formula & symmetry & theory & result \\
\hline
SrGeV$_2$O$_8$ & #15 & DFT-r2SCAN & rms vibrational amplitude of strontium along a single axis at T = 0 K 0.043 angstrom; rms vibrational amplitude of germanium along a single axis at T = 0 K 0.035 angstrom; rms vibrational amplitude of vanadium along a single axis at T = 0 K 0.038 angstrom; rms vibrational amplitude of oxygen along a single axis at T = 0 K 0.060 angstrom \\
Er2SiO5 & P21/c & DFT-r2SCAN & rms vibrational amplitude of erbium along a single axis at T = 0 K 0.030 angstrom; rms vibrational amplitude of silicon along a single axis at T = 0 K 0.039 angstrom; rms vibrational amplitude of oxygen along a single axis at T = 0 K 0.055 angstrom \\